## Cu3Au-type PdCu3, tantalum replacing palladium, 1 in 8
DFT-HSE06 results
electronic density of states near the Fermi level (within about 0.4 eV): 0.257 states/eV per atom

## CuGaSn [R-3m]
HISS results
electronic density of states near the Fermi level (within about 0.2 eV): 0.301 states/eV per atom

## AuAg4Al [Cmmm], (010) surface, 12.5 Å film
DFT-r2SCAN results
remark: doubtful: the k-mesh, or the interpolation on it, may be too coarse
workfunction: 4.32 eV

## SnGe13 [Imm2], neutral germanium vacancy defect (site 2 of 7), 28-atom cell
DFT-r2SCAN results
electronic density of states near the Fermi level (within about 0.4 eV): 0.146 states/eV per atom

## BaAu5 [P6/mmm]
DFT-r2SCAN results
cell length a: 4.676 angstrom
lattice parameter c: 7.361 angstrom
mass density: 13.37 g/cm³
⟨d_NN⟩: 2.895 angstrom
minimum atomic pair distance r_min: 2.700 angstrom
measured: a = 5.69, c = 4.54 Å (CaZn5 type)

## Fe5Co2Ni [Pm], neutral nickel vacancy defect, 32-atom cell, from the pure elements
DFT-r2SCAN results
defect formation enthalpy ΔH_f: 2.17 eV

## ZrSnO4 [C2/c], (001) surface, 5.7 Å film
DFT-HSE06 results
surface energy per unit area: 1.54 J m⁻²

## La6InSn2 [P-62m], (10-10) surface, 7.5 Å film
DFT (LDA) results
remark: doubtful: it includes the strain energy of another functional's geometry
surface energy per unit area: 1.01 J m⁻²

## Ge3Te4, (001) film, about 12 Å thick, with S for the outermost Te
DFT-r2SCAN results
remark: doubtful
electronic density of states near the Fermi level (within about 0.2 eV): 0.334 states/eV per atom

## RbMo3Se3 [P6_3/m], (0001) surface, 6.7 Å film
r2SCAN+D3(BJ)-ATM results
surface energy per unit area: 1.04 J m⁻²

## Cu7Zn2 [P-62m], neutral copper vacancy defect (12-fold site), 27-atom cell
DFT-HSE06 results
electronic density of states near the Fermi level (within about 0.4 eV): 0.227 states/eV per atom

## Fe2Ge [I4/mmm]
DFT-HSE06 results
remark: doubtful: it includes the strain energy of another functional's geometry
ΔE_f: 0.00 eV atom⁻¹

## BN [P-6m2], Au substituting for B (site 1 of 2), 12.5% Au
DFT-r2SCAN results
remark: doubtful
total magnetization of the cell: 0.389 μB
maximum site-projected spin moment: 0.080 μB

## CaPtAl [Pbcm], (010) surface, 15.1 Å film
DFT-HSE06 results
workfunction: 3.27 eV

## Cd4ZnSe2S2Te [C2]
Stillinger-Weber (force field) results
incompressibility: 58 GPa

## Sc2CrF8 [C2/m], (110) surface, 5.1 Å film
DFT-PBEsol results
surface energy per unit area: 0.46 J m⁻²

## Sn2Ge2Si3 [P1], neutral tin vacancy defect (next to 4 Si), 28-atom cell
BLYP results
computed energy of the lowest unoccupied state relative to the highest occupied state: 0.000 eV

## ZnS [Cm]
r2SCAN-L results
computed maximum gap around the Fermi energy: 2.477 eV
computed energy of the lowest unoccupied state relative to the highest occupied state: 2.477 eV
measured: ZnS (zincblende, F-43m): band gap = 3.66 eV (300 K)

## hcp Er
BEEF-vdW results
net spin moment: 2.56 μ_B/atom
measured: saturation moment per atom = 9.1 μB (0 K)

## SrPd2InSi [P4/nmm], (100) surface, 8.7 Å film
HISS results
computed bandgap: 0.00 eV

## rhombohedral LaAlO3 [R-3c], boron replacing aluminum, 1 in 8
r2SCAN+rVV10 results
ΔE_sub: 4.30 eV

## Ir4Pt5 [I4/mmm], (100) surface, 16.5 Å film
DFT-HSE06 results
workfunction: 5.19 eV

## BaSr4Ca [P4/mmm], (101) surface, 13.3 Å film
r2SCAN+SOC results
remark: doubtful: it includes the strain energy of another functional's geometry
surface energy per unit area: 0.42 J m⁻²

## PbS2, (010) thin film, about 10 Å thick, with Sn for the outermost Pb
rMS-RPBEl results
electron affinity: 3.66 eV

## Ti2NbAl3 [Cmmm], (100) surface, 9.9 Å film
MS-PBEl results
remark: doubtful: it includes the strain energy of another functional's geometry
surface energy per unit area: 1.80 J m⁻²

## Ta3Sn [P4/mmm], arsenic replacing tin, 1 in 8
DFT-PBEsol results
electronic density of states near the Fermi level (within about 0.4 eV): 0.698 states/eV per atom

## HfTiSe4 [Imma], neutral selenium self-interstitial, 24-atom cell
DFT-HSE06 results
remark: doubtful: the moment doesn't fit the electron count, so bands are partly filled on this k-mesh
computed energy of the lowest unoccupied state relative to the highest occupied state: 0.000 eV
total magnetization of the cell: 1.25 μB
maximum site-projected spin moment: 0.554 μB

## double perovskite Sc2MnNiO6
DFT-HSE06 results
remark: not the ground state
mean atomic volume: 9.8 Å³/atom

## TaMoCo4 [C2/m], neutral Co-on-Mo antisite, 36-atom cell, from the pure elements
DFT-r2SCAN results
defect formation enthalpy ΔH_f: 0.39 eV

## MgCd2ZnO4 [P1], neutral zinc vacancy defect, 32-atom cell
r2SCAN0 results
remark: doubtful
computed maximum gap around the Fermi energy: 1.384 eV

## HfZr3S8 [R-3m]
rVV10 results
remark: doubtful: it includes the strain energy of another functional's geometry
ΔE_f: -1.67 eV atom⁻¹

## Ti4CO [I4_1md], (110) surface, 7.4 Å film
r2SCAN+D3(BJ) results
workfunction: 3.32 eV